compound; space group; system; method; remark; result
initially bare Au(100), after adsorbing 8.9 Cl per nm²; -; 1.34 nm² cell; r²SCAN+rVV10; a rebuilt layer, which a real surface needn't reach; broken backbonds per supercell 7
(101)-oriented alpha-cristobalite SiO2 with 4.9 Q3 Si-OH surface sites per nm²; -; band of the O-H stretch of OH bonded to Si (one mode per cell) at the reacting site before the step O-Ru(C5H5)* + HCOOH → O-Ru(O2CH)* + CpH (earlier: RuCp2 binds at O-H and loses Cp as CpH), 1.6 nm² cell; rev-vdW-DF2; such values missed their lab check in r2SCAN+rVV10; vibrational frequency in the harmonic approximation 3631 1/cm
2H-MoS2; #194; Ti-on-Mo substitution, net spin 0 μB at charge 0 and 1 μB at charge -1; hybrid DFT (HSE06); -; "(0/−1) thermodynamic transition level above the valence band edge 0.13 eV; (0/−1) thermodynamic transition level below the conduction band edge 1.21 eV"
aqueous cleavage of the Si-Sb bond of SiF3-SbH2 (a cluster model of antimony-doped silicon) by HF; -; 3 further explicit waters, etchant at 1 mol/L, associative path; LC-ωPBE-D3(BJ)/SMD//B3LYP-D4; "this method missed its lab check; the change with temperature is unreliable"; log₁₀(k_TST/s⁻¹) per bond (80 °C, [etchant] = 1 M) 3.0
non-crystalline Ga-Zn oxide of metal composition Ga:Zn = 5:1; -; "O atom (bonded to 3 Ga; 3.77 Å from the defect) at interstitial H (charge -1; as a hydroxyl; nearest metals Ga at 2.5 Å, Ga at 2.8 Å, Ga at 2.8 Å, Ga at 2.8 Å and Zn at 3.2 Å)"; HSE06 on r²SCAN geometries; "such values missed their lab check; a learned potential made the glass; metals trap two of the electrons"; oxygen-17 quadrupolar coupling C_Q 5.58 MHz
C; Fd-3m; Nb on C's site, charge -1, spin 1, about Td symmetry, nucleus: C with 4 C at 1.53 to 1.55 Å, 4.38 Å from the atom with the most spin, mean of 12 alike; DD-PBE0 on HSE06 geometries; -; "¹³C Fermi contact term a 2.36 MHz; anisotropic ¹³C HFC A_aniso (A∥ = A_iso + 2A_aniso) 0.22 MHz; spin density integrated over the atom's Voronoi cell 0.001 electrons"
ZrN(100) surface carrying 14.3 adsorbed sulfur atoms per nm², with no adsorbates beforehand; -; reaction H2S(g) → S(surface) + H2(g), 0.84 nm² cell; rev-vdW-DF2//r²SCAN+rVV10; "not checked against measurements; a rebuilt layer, which a real surface needn't reach; its electronic state is in doubt; the slab may be too thin"; mean differential reaction energy over the range from zero to this coverage -0.73 eV
hydroxylated monoclinic HfO2(-111), with 2.3 terminal OH, 2.3 bridging OH and 2.3 H2O per nm²; -; "C atom (in C2H6Al; bonded to 3 H and Al; C-Al 1.98 Å) of the adsorbed product of the step O-H* + AlMe3 → O-AlMe2* + CH4, coverage 0.76 per nm²"; PBEsol ΔSCF on r²SCAN+rVV10 geometries; "not checked against measurements; the product may have lower forms"; C 1s binding energy shift relative to C bonded to 3 H and Al in gas-phase trimethylaluminum -1.31 eV
bare tetragonal SrTiO3(001), TiO2-ended; -; ordered monolayer of the alcohol C10H5F17O (R-OH → RO* + H*, R = 1H,1H,2H,2H-perfluorodecyl, H* on a surface anion), 2.2 molecules per nm², 2 per cell; BEEF-vdW on rev-vdW-DF2 geometries; not checked against measurements; energy of reaction per attached molecule starting from the unfunctionalised substrate and the gas (negative if downhill) -1.98 eV
Al(CH3)2Cl on the Al/Sc-terminated (111) surface of Al3Sc at an initial N(CH3)2 coverage of 4.3 nm⁻²; -; 1.16 nm² cell; r²SCAN+rVV10//rev-vdW-DF2; "the same calculation in rev-vdW-DF2 missed its lab check on clean surfaces; the surface itself rearranges; the layer rearranges into a higher form than its reference, and a lower one may exist; an adsorbed state may be short-lived"; "adsorption energy, with more negative values meaning stronger binding -1.40 eV; shift in adsorption energy vs. the clean surface (positive if weaker) 0.10 eV"
amorphous In-Ga-Zn oxide (In:Ga:Zn = 1:4:1); -; "H atom (neighbours In at 1.84 Å (which has 5 O), Zn at 1.92 Å (3 O); nearest O at 2.73 and 2.75 Å) at an O vacancy holding one H (charge -1; as H on metal; the missing O was bonded to 1 In, 2 Ga and 1 Zn; nearest metals Zn at 2.1 Å, In at 2.2 Å, Ga at 2.2 Å, Ga at 2.8 Å and Zn at 3.1 Å)"; DFT (r2SCAN); "such values missed their lab check, which had only other elements; a learned potential made the glass; it may ionize in a larger cell; metals trap two of the electrons, and in HSE06 such forms are almost never as stable as charge +1"; "C_Q(²H) 0.048 MHz; quadrupolar asymmetry parameter ηQ 0.20"
substitutional Si on the Ge site in a freestanding puckered GeSe monolayer; -; -; hybrid DFT (HSE06); such sites, shapes and spins missed their lab check; "overall spin moment when the charge is +2 0.0 μ_B; nearest-neighbour Si–Se distance in charge state +2 2.28 angstrom; net Bader charge of Si in the +2 charge state 2.15 e; overall spin moment when the charge is +1 1 μ_B; nearest-neighbour Si–Se distance in charge state +1 2.30 angstrom; net Bader charge of Si in the +1 charge state 1.52 e"
Rh; Fm-3m; randomly placed S atoms on Rh sites, 12.0 per 100 lattice sites; DFT-PBEsol; "many defects may have changed form on relaxing; not fully relaxed"; "volumetric mass density 11.4 g cm⁻³; volumetric strain with respect to the ideal crystal with an equal number of sites (error bar of at least 0.5 percentage points) 1.9 %"
InN; #186; wurtzite structure, in tension along [0001], other stresses relaxed; HSE06 on r²SCAN geometries; on a coarse k-mesh that may miss the band edges; bandgap at the r2SCAN peak stress 0.00 eV
non-crystalline Ga-Zn oxide of metal composition Ga:Zn = 2:1; -; "Ga atom (bonded to 4 O; to 5 O without the defect; 2.25 Å from the defect) at an O vacancy (charge +2; the missing O was bonded to 3 Ga; nearest metals Ga at 2.3 Å, Ga at 2.4 Å, Ga at 2.7 Å, Zn at 2.9 Å and Ga at 3.1 Å)"; DFT (r2SCAN); "such values missed their lab check; a learned potential made the glass; includes a lasting rearrangement of the glass"; "⁷¹Ga quadrupolar coupling constant C_Q -20.9 MHz; quadrupolar asymmetry parameter ηQ 0.25"
baddeleyite (ZrO2); -; pair made of a N-on-O substitution and a Ti-on-Zr substitution, charge 0, spin 1/2, on the O site with 3 Zr at a mean 2.09 Å, about C1 symmetry, nucleus: O with 1 Ti at 1.86 Å and 2 Zr at 2.15 to 2.22 Å, 2.66 Å from the atom with the most spin; r²SCAN on HSE06 geometries; "this charge is never the stable one; in a test radical the isotropic part was over 25% off the all-electron value"; "isotropic hyperfine interaction with the oxygen-17 nucleus -16.2 MHz; ¹⁷O anisotropic hfi parameter (A∥ − a)/2 -10.2 MHz"
normal Si-O bond close to the 4H-SiC(11-20)/SiO2 interface; -; 0.2 Å into the 4H-SiC from interface 1, total charge 0, reaction: Si-O + H2O → Si-OH + H-O; HISS; "one path at one site in one model; may include a change elsewhere in the stack; not checked against measurements"; "initial-state energy relative to the isolated neutral site and gas-phase H2O -0.14 eV; transition-state energy relative to the isolated neutral site and gas-phase H2O 3.33 eV"
an extra Mo atom in amorphous Zn2SiO4; -; charge +4, Fermi level at mid-gap, mean over cells' lowest sites; DFT (r2SCAN); "not checked against measurements; a learned potential made the glass"; formation energy in the Mo-rich limit (bulk Mo reference) 0.28 eV
cubic Y2O3; Ia-3; vacancy of O next to a vacancy of Y, charge 0, spin 1/2, on the Y site with 6 O at a mean 2.28 Å, about C1 symmetry, nucleus: O with 3 Y at 2.12 to 2.22 Å, 3.28 Å from the atom with the most spin; r²SCAN on HSE06 geometries; this charge is never the stable one; spin density integrated over the atom's Voronoi cell 0.040 electrons
GaN(10-10) with each uppermost Ga singly capped by F and each uppermost N by H, at 8.1 adsorbed HF per nm²; -; removal of one surface atom as NH3(g), 0.99 nm² cell; HSE06//r²SCAN+rVV10; "not checked against measurements; a rebuilt layer, which a real surface needn't reach; an upper bound"; energy cost of removal at the easiest site found, with any ligands abstracted from the surface 1.45 eV
bixbyite In2O3; -; pair made of a Mo-on-In substitution and a N-on-O substitution, charge +1, spin 1/2, on the In site with 6 O at a mean 2.19 Å, about C1 symmetry, nucleus: N with 1 Mo at 1.76 Å and 3 In at 2.25 to 2.46 Å, part of the defect, 1.76 Å from the atom with the most spin; hybrid DFT (HSE06); -; "principal component of A(¹⁴N) with the smallest absolute value -1.31 MHz; principal component of A(¹⁴N) with the second-largest magnitude -5.52 MHz; ¹⁴N HFC tensor principal value of greatest magnitude -9.24 MHz; core-polarization contribution to the ¹⁴N isotropic hyperfine coupling constant 4.57 MHz"
hexagonal La2O3; -; Ge-on-La substitution, net spin 0 μB at charge +1 and 1 μB at charge 0; DFT (r2SCAN); "one charge is never the lowest (negative U); the host also self-traps holes; such values missed their lab check"; emission linewidth at 0 K for hole capture by the 0 charge state 0.57 eV
amorphous Si2N2O with NH2, OH and NH surface densities of 1.7, 3.4 and 3.4 nm⁻², respectively; -; etch step (*NH)2(*O)Si(OH) + HF(g) + H2O(g) → (*NH)(*O)SiF(OH) + *NH2 + H2O(g) (HF breaking the Si-N back bond, with H2O as the proton's relay), at the Si that starts bonded to O at 1.62, O at 1.66, N at 1.70 and N at 1.73 Å, whose 1.73 Å bond breaks, 1.18 nm² cell; HSE06-D3(BJ)//r²SCAN+rVV10; "not checked against measurements; one patch of a glass that a learned potential made; one site of one small amorphous model; the surface is metastable, as it has a lower form"; combined adsorption energy E_ads of both molecules in the pre-reaction complex (negative if favourable) -1.54 eV
substitutional P on the Si site with added H near the HfO2/Si(001) interface; -; 3.1 Å into the Si from interface 1, the upper (001) face of Si against HfO2; DFT (r2SCAN); "one site in one model; its depth differs with its charge; not checked against measurements"; "dissociation energy for release of a free H atom, defect charge q = +1 in both initial and final states 1.11 eV; binding energy Eb with respect to a free H atom (EF at the Si VBM, Eb > 0 if bound) 3.07 eV; energy required to remove H as a free atom with EF at the center of the Si bandgap 2.69 eV; binding energy relative to an isolated H atom with the Fermi level at the Si conduction band minimum (positive = bound) 2.31 eV"
unmodified aluminum (111); -; ordered monolayer of the thiol C11H25NS (R-SH → RS* + ½ H2, R = 11-aminoundecyl), 3.63 molecules per nm², 1 per cell; BEEF-vdW on rev-vdW-DF2 geometries; "not checked against measurements; a thicker slab binds a little more weakly"; energy of reaction per attached molecule starting from the unfunctionalised substrate and the gas (negative if downhill) -1.91 eV
polar Pca2₁ Hf0.5Zr0.5O2 containing Sr on 3.12% of cation sites together with compensating O-site vacancies on 1.56% of O sites; -; (001) film at -2% biaxial strain, one quasi-random Zr16Hf15SrO63 cell, uniform polarization reversal with oxygen crossing the cation planes, through Pbcm; HSE06 on r²SCAN+rVV10 geometries; -; calculated E_gap (at the transition state) 4.97 eV
hydrolytic Ge–N bond scission by H2O in aqueous solution (oxidised germanium nitride surface modelled as a GeF3-NH2 cluster); -; 3 further explicit waters, in pure water, associative path; ωB97M-V/C-PCM//B3LYP-D4; "this method missed its lab check; the change with temperature is unreliable"; "base-10 logarithm of the per-bond Eyring rate (s⁻¹) in neat water at 80 °C 0.3; base-10 logarithm of the per-bond Eyring rate (s⁻¹) in neat water at 160 °C 2.6"
adsorbed CH2CCH → adsorbed CH2CC + adsorbed H on η2-CuAl(001) with Al/Cu termination, lattice axes labelled so that b < c < a; -; -; r²SCAN+rVV10//rev-vdW-DF2; not checked against measurements; reaction energy for separately adsorbed reactants and products 0.63 eV
non-crystalline In-Zn oxide of metal composition In:Zn = 1:5; -; "Zn atom (bonded to 3 O; to 4 O without the defect; 1.93 Å from the defect) at an O vacancy (charge 0; the missing O was bonded to 4 Zn; nearest metals Zn at 1.7 Å, Zn at 1.8 Å, Zn at 1.9 Å, Zn at 2.1 Å and Zn at 3.2 Å)"; DFT (r2SCAN); "such values missed their lab check; a learned potential made the glass; it may ionize in a larger cell"; "⁶⁷Zn NQCC (C_Q) 24.9 MHz; quadrupolar asymmetry parameter ηQ 0.16"
NO adlayer on Al-terminated Ni2Al3(10-11); -; 1.21 nm² cell; rev-vdW-DF2; -; "work function Φ at 0.8 nm⁻² 4.07 eV; average Bader charge per adsorbate at a coverage of 0.8 nm⁻² -2.53 e; work function Φ at 4.1 nm⁻² 5.11 eV; average Bader charge per adsorbate at a coverage of 4.1 nm⁻² -2.50 e; work function Φ at 9.1 nm⁻² 5.57 eV; average Bader charge per adsorbate at a coverage of 9.1 nm⁻² -2.46 e"
non-crystalline In-Ga oxide of metal composition In:Ga = 1:1; -; "O atom (bonded to 3 In and 1 Ga; 2.89 Å from the defect) at an O vacancy with one H 2.1 Å away (charge -1; as H on metal; the missing O was bonded to 2 In and 1 Ga; the metals nearest to the vacant site are Ga at 1.6 Å, In at 2.0 Å, In at 2.2 Å, In at 3.7 Å and Ga at 3.7 Å)"; LAK on r²SCAN geometries; "such values missed their lab check; a learned potential made the glass; it may ionize in a larger cell; metals trap two of the electrons, and in HSE06 such forms are almost never as stable as charge +1"; oxygen-17 quadrupolar coupling C_Q 1.58 MHz
Ge(110), with one H on each top Ge atom; -; etch step (*Ge)(*GeH)2Ge• + ClF3(g) → (*Ge)(*GeH)2GeF + ClF2(g) (the dangling bond taking F from ClF3), 1.36 nm² cell; r²SCAN+rVV10; "not checked against measurements; a structure isn't fully relaxed; other bonds change too"; "ΔE (separated reactants → separated products) -2.80 eV; energy required to desorb the volatile reaction product 2.02 eV"